Calculated properties

When a neutral S-site vacancy in Pb₂STe [#2] (32 atoms per supercell, pure elements as reference) is calculated with PET-OMAD-S (machine-learned potential), the formation enthalpy is 2.04 eV. We ran MS0 on Sc₃RhNi₂SiGe₂ [#38] (remark: doubtful: it includes the strain energy of another functional's geometry) and found that its enthalpy of mixing ΔH_mix from the Amm2 end members Sc₃RhNi₂Ge₃ and Sc₃RhNi₂Si₃ is -11.46 meV per atom. When SrCuInS₃ [#11] is calculated with r²SCAN, the cell length a is 8.118 angstrom, the b is 3.915 angstrom, the cell parameter along the c axis is 8.476 angstrom, the mass density is 4.607 g/cc, the mean distance to the closest neighbouring atom is 2.540 angstrom and the conventional unit cell angle β is 104.3 degrees. We ran r2SCAN+D3(BJ) on a neutral Au-site vacancy in K₂AuAgO₄ [#38] (32 atoms per supercell, pure elements as reference) (remark: doubtful: it relaxed to a cell whose proportions differ from the given one's by over 8%) and found that its formation enthalpy is 4.65 eV.